First-principles data

Calculations on TiFe2Ir3 in P-3m1 with r2SCAN yield a bulk modulus of 240 GPa.

With r2SCAN, we obtain for tetragonal diiron boride a bulk modulus of 240 GPa. In experiments on it, the bulk modulus is 164 GPa.

With r2SCAN, we obtain for MnIr2Ga4 in R-3m a bulk modulus of 164 GPa.

Calculations on Cu2NiO3 in Pmmn with r²SCAN+U yield a bulk modulus of 127 GPa.

With r²SCAN+D4, we obtain for trigonal Bi2Ge2Te5 a bulk modulus of 31 GPa.

With r2SCAN, we obtain for Fe2Co3Sn in P-3m1 a bulk modulus of 184 GPa.

Calculations on NiFe3O6 in P21 with r²SCAN+U yield a bulk modulus of 200 GPa.

With r²SCAN+rVV10, we obtain for V2MoO8 in P-1 (no spin) a bulk modulus of 41 GPa.

With r²SCAN+U, we obtain for Ca4MgFe8O17 in C2 a bulk modulus of 154 GPa.

Calculations on alpha-B2O3 in P3121 with r2SCAN yield a bulk modulus of 52 GPa. When B2O3 (amorphous, glass) is measured, the bulk modulus is 14.2 GPa (ultrasonic).

With r2SCAN, we obtain for MnCoSn4 in P4/mcc a bulk modulus of 69 GPa.

Calculations on BaTi2Bi2 in I4/mmm with PBEsol yield a bulk modulus of 53 GPa.

With r²SCAN+U, we obtain for Mn2FeSbO6 in R3 a bulk modulus of 163 GPa.

With r2SCAN, we obtain for BiSnSbO6 in P312 a bulk modulus of 146 GPa.

With r2SCAN, we obtain for BaFe2S4 in Cccm a bulk modulus of 35 GPa.

Calculations on TlAgHgTe2 in Pnma with r²SCAN+rVV10 yield a bulk modulus of 33 GPa.